Within r²SCAN, Rh incorporated on the Al sublattice (Rh_Al) in YAG (yttrium aluminum garnet) (space group Ia3̄d, No. 230) (on the 16a site with 6 O neighbours at a mean 1.92 Å) is found to have a distance between Rh and its nearest neighbor O in the +3 charge state of 1.94 Å, a displacement of Rh from the lattice site in charge state +3 of 0.00 Å, a distance between Rh and its nearest neighbor O in the +2 charge state of 1.96 Å, a displacement of Rh from the lattice site in charge state +2 of 0.00 Å, a distance between Rh and its nearest neighbor O in the +1 charge state of 1.98 Å and a displacement of Rh from the lattice site in charge state +1 of 0.00 Å.